Simulation summary

formula & symmetry & functional & result \\
\hline
Sr$_{2}$GeAs$_{2}$ & P2$_{1}$/c & r2SCAN+rVV10 & crystallographic density D$_{x}$ 4.82 g/cm^3; energy above the convex hull of competing phases 23 meV/atom; cohesive energy (E$_{coh}$) 3.87 eV per atom \\
KCuO$_{2}$ & Cmcm & r2SCAN & crystallographic density D$_{x}$ 3.24 g/cm^3; energy above the convex hull of competing phases -95 meV/atom; cohesive energy (E$_{coh}$) 3.77 eV per atom \\
Li2AuCl3 & R-3m & r2SCAN+D4 & crystallographic density D$_{x}$ 4.52 g/cm^3; energy above the convex hull of competing phases 17 meV/atom \\
Sr7S2Br10 & Pm & r2SCAN & crystallographic density D$_{x}$ 4.21 g/cm^3; energy above the convex hull of competing phases 88 meV/atom; cohesive energy (E$_{coh}$) 4.01 eV per atom \\